First-principles data

formula & case & theory & remark & result \\
\hline
ZrCl adsorbed on Al-terminated D023-ZrAl3(110) & - & rev-vdW-DF2 & - & Bader net charge Q_ads 0.51 e; ΔWF on adsorption, 1.47 nm² per adsorbate 0.55 eV; largest harmonic frequency of the adsorbed species 369 cm^-1 \\
Mo((CH3)3CN)2(N(CH3)2)2 adsorbed on Mo(110) precovered with 24.0 B per nm² & simulation cell of 1.75 nm² in the surface plane & rev-vdW-DF2 & the search may have missed a lower arrangement of the layer & Bader net charge Q_ads -0.86 e; adsorption-induced work function change -1.40 eV \\
MoF₅ on Si-terminated Mo₃Si(110) with 5.2 I atoms per nm² preadsorbed & simulation cell of 1.35 nm² in the surface plane & rev-vdW-DF2 & - & Bader net charge Q_ads -2.24 e; adsorption-induced work function change 0.49 eV; largest harmonic frequency of the adsorbed species 601 cm^-1 \\
I adatom on Ni/Si-terminated NiSi(111) with 1.7 CH₂CHCH₂ per nm² preadsorbed & simulation cell of 1.16 nm² in the surface plane & rev-vdW-DF2 & - & Bader net charge Q_ads -0.47 e; adsorption-induced work function change 0.19 eV; largest harmonic frequency of the adsorbed species 127 cm^-1 \\
NH₂NH adsorbed on Ir(111) already carrying 7.8 CO adsorbates per square nanometre & simulation cell of 1.03 nm² in the surface plane & rev-vdW-DF2 & the layer rearranges into a higher form than its reference, and a lower one may exist & Bader net charge Q_ads -0.08 e; adsorption-induced work function change -0.59 eV; largest harmonic frequency of the adsorbed species 3343 cm^-1 \\
EtOH adsorbed on amorphous Si3N4 with 4.3 F and 4.3 NH per nm² & adsorbed as the whole molecule, 0.86 per square nanometre & r2SCAN+rVV10 & one small patch, and a learned potential made the glass; the surface is metastable, as it has a lower form & sum of the net atomic Bader charges over the adsorbate -0.03 e; change in vacuum level on adsorption -0.57 eV \\
O₃ on fluorinated anatase TiO₂(001) (4.7 terminal F/nm²) & adsorbed as the whole molecule, 0.78 per square nanometre & r2SCAN+rVV10 & the real surface's reconstruction is left out & sum of the net atomic Bader charges over the adsorbate -0.01 e; change in vacuum level on adsorption -0.40 eV \\
N2 adsorbed on Ru(0001) precovered with 9.8 CO per nm² & 1.02 nm² cell & rev-vdW-DF2 & - & Bader net charge Q_ads -0.10 e; adsorption-induced work function change -0.03 eV; largest harmonic frequency of the adsorbed species 2209 cm^-1 \\
adsorbed WBr₅ on tetragonal WSi₂(112) (Si termination, 5.6 I/nm² preadsorbed) & simulation cell of 1.24 nm² in the surface plane & rev-vdW-DF2 & the surface itself rearranges; the layer has a lower arrangement that the search missed; may include a further rebuilding of the surface & Bader net charge Q_ads -0.10 e; adsorption-induced work function change 0.17 eV; largest harmonic frequency of the adsorbed species 274 cm^-1 \\
MgCp2 adsorbed on amorphous HfO2 with 6.7 F per nm² & adsorbed as the whole molecule, 0.84 per square nanometre & r2SCAN+rVV10 & partly dissociated, with a bond stretched by over 18%; one small patch, and a learned potential made the glass; the surface is metastable, as it has a lower form; a bond of the surface opens & sum of the net atomic Bader charges over the adsorbate 0.26 e; change in vacuum level on adsorption 0.14 eV \\
HfH(cyclo[CCHCHCHCH])Cp(NH)Cl adsorbed on Hf/N-terminated HfN(100) & - & rev-vdW-DF2 & some starts fell apart, so it may be short-lived & Bader net charge Q_ads -1.90 e; ΔWF on adsorption, 1.54 nm² per adsorbate 0.45 eV; largest harmonic frequency of the adsorbed species 3431 cm^-1 \\
SiH₃N(CH₃)₂ coadsorbed with a pre-existing Cp adlayer (1.9 per nm²) on Co/Si-terminated CoSi(100) & simulation cell of 1.56 nm² in the surface plane & rev-vdW-DF2 & it may split as it lands & Bader net charge Q_ads -0.17 e; adsorption-induced work function change -0.32 eV; largest harmonic frequency of the adsorbed species 3036 cm^-1 \\
(CH₃)₃CNH₂ adsorbed on Rh(111) with an F precoverage of 9.9 nm⁻² & simulation cell of 1.01 nm² in the surface plane & rev-vdW-DF2 & - & Bader net charge Q_ads 0.46 e; adsorption-induced work function change -1.38 eV; largest harmonic frequency of the adsorbed species 3212 cm^-1 \\
N2H4 adsorbed on bare rutile SnO2(110) & coverage 0.78 per nm², intact & r2SCAN+rVV10 & - & sum of the net atomic Bader charges over the adsorbate 0.22 e; change in vacuum level on adsorption -1.16 eV \\
Ru(CH₂C(CH)CH₂) on the Al/Ru-terminated RuAl(110) surface & - & rev-vdW-DF2 & - & Bader net charge Q_ads -1.17 e; ΔWF on adsorption, 1.01 nm² per adsorbate -0.60 eV; largest harmonic frequency of the adsorbed species 3089 cm^-1 \\
ScI3 adsorbed on Al/Sc-terminated Al3Sc(111) precovered with 10.3 Sc per nm² & 1.16 nm² cell & rev-vdW-DF2 & an adsorbed state may be short-lived; it may split as it lands & Bader net charge Q_ads -1.00 e; adsorption-induced work function change 0.42 eV; largest harmonic frequency of the adsorbed species 196 cm^-1 \\
Al(N(CH3)2)I adsorbed on Al/Cu-terminated η2-CuAl(001) (axes b < c < a) & - & rev-vdW-DF2 & - & Bader net charge Q_ads -0.11 e; ΔWF on adsorption, 1.23 nm² per adsorbate 0.31 eV; largest harmonic frequency of the adsorbed species 3004 cm^-1 \\
RuCp2 on bare InAs(110) & adsorbed as the whole molecule, 0.64 per square nanometre & r2SCAN+rVV10 & - & sum of the net atomic Bader charges over the adsorbate 0.01 e; change in vacuum level on adsorption -0.52 eV \\
SiH₃ adsorbed on Si-terminated IrSi(011) (axes b < a < c) precovered with 8.9 Cl per nm² & simulation cell of 1.57 nm² in the surface plane & rev-vdW-DF2 & - & Bader net charge Q_ads 0.74 e; adsorption-induced work function change -0.10 eV; largest harmonic frequency of the adsorbed species 2202 cm^-1 \\
N(CH3)2 adsorbed on Si-terminated NbSi2(10-12) precovered with 5.9 C per nm² & 1.53 nm² cell & rev-vdW-DF2 & the surface itself rearranges; the layer rearranges into a lower form than its reference; the search may have missed a lower arrangement of the layer; the layer is metastable & Bader net charge Q_ads -0.70 e; adsorption-induced work function change -0.33 eV; largest harmonic frequency of the adsorbed species 2999 cm^-1 \\
SiH3(NMe2) adsorbed on hydroxylated monoclinic ZrO2(001), with 7.5 bridging OH per nm² & adsorbed as the whole molecule, 0.93 per square nanometre & r2SCAN+rVV10 & at best metastable, as a reacted form is lower in r2SCAN+rVV10 & sum of the net atomic Bader charges over the adsorbate 0.21 e; change in vacuum level on adsorption -0.06 eV \\
acetylacetone (enol) adsorbed on hydroxylated α-Al2O3(1-102), with 4.1 terminal OH and 4.1 bridging OH per nm² & adsorbed as the whole molecule, 0.82 per square nanometre & r2SCAN+rVV10 & at best metastable, as a reacted form is lower in r2SCAN+rVV10 & sum of the net atomic Bader charges over the adsorbate -0.06 e; change in vacuum level on adsorption -0.78 eV \\
Ni(CH₂CHCH₂)(CH₂CCH₂) adsorbate on delta-Ni₂Si(100) indexed with b < a < c, Ni termination, precovered with SiCl at 8.6 nm⁻² & simulation cell of 1.05 nm² in the surface plane & rev-vdW-DF2 & the surface itself rearranges; the layer rearranges into a lower form than its reference; an adsorbed state may be short-lived & Bader net charge Q_ads 0.65 e; adsorption-induced work function change -1.41 eV; largest harmonic frequency of the adsorbed species 3142 cm^-1 \\
H₂ adsorbed on the F-precovered (9.9 nm⁻²), Al/Rh-terminated RhAl(110) surface & simulation cell of 1.01 nm² in the surface plane & rev-vdW-DF2 & the surface itself rearranges; it may split as it lands; the layer has a lower arrangement that the search missed; the search may have missed a lower arrangement of the layer; may include a further rebuilding of the surface & Bader net charge Q_ads 0.01 e; adsorption-induced work function change -0.30 eV; largest harmonic frequency of the adsorbed species 2407 cm^-1 \\
Ti(NMe2)4 adsorbed on fluorinated bixbyite Y2O3(111), with 3.1 bridging F per nm² & adsorbed as the whole molecule, 0.52 per square nanometre & r2SCAN+rVV10 & - & sum of the net atomic Bader charges over the adsorbate -0.08 e; change in vacuum level on adsorption -0.21 eV \\
SiMe3Cl adsorbed on fluorinated rutile GeO2(110), with 5.6 terminal F and 5.6 bridging F per nm² & adsorbed as the whole molecule, 0.93 per square nanometre & r2SCAN+rVV10 & - & sum of the net atomic Bader charges over the adsorbate 0.05 e; change in vacuum level on adsorption -0.52 eV \\
Si-terminated HfSi(210) slab with SiFI₂ adsorbed (bulk axes b < c < a) & - & rev-vdW-DF2 & - & Bader net charge Q_ads -0.72 e; ΔWF on adsorption, 1.07 nm² per adsorbate 0.43 eV; largest harmonic frequency of the adsorbed species 795 cm^-1 \\
atomic I adsorbed on Si-terminated tetragonal MoSi2(112) precovered with 2.4 (CH3)3CN per nm² & 1.65 nm² cell & rev-vdW-DF2 & - & Bader net charge Q_ads -0.44 e; adsorption-induced work function change 0.29 eV; largest harmonic frequency of the adsorbed species 97 cm^-1 \\
WF₆(ads) on diamond(111) with one C–H bond per topmost C atom & adsorbed as the whole molecule, 1.14 per square nanometre & r2SCAN+rVV10 & the gap nearly closes, so it's sensitive to the cell and method & sum of the net atomic Bader charges over the adsorbate -0.30 e; change in vacuum level on adsorption 1.35 eV; adsorbate magnetic moment, Hirshfeld spin analysis, magnitude 0.27 μB \\
CO2 adsorbed on Ge(100)-(2×1), with one OH and one H on each dimer, and every OH on the same side of the row & coverage 0.78 per nm², intact & r2SCAN+rVV10 & - & sum of the net atomic Bader charges over the adsorbate -0.03 e; change in vacuum level on adsorption 0.11 eV \\
H2 adsorbed on Al-terminated γ-TiAl(110) precovered with 8.8 H per nm² & 1.37 nm² cell & rev-vdW-DF2 & - & Bader net charge Q_ads -0.01 e; adsorption-induced work function change 0.30 eV; largest harmonic frequency of the adsorbed species 4268 cm^-1 \\
COH on Al-terminated NiAl(100) & - & rev-vdW-DF2 & some starts fell apart, so it may be short-lived & Bader net charge Q_ads -2.02 e; ΔWF on adsorption, 1.0 nm² per adsorbate -0.01 eV; largest harmonic frequency of the adsorbed species 3612 cm^-1 \\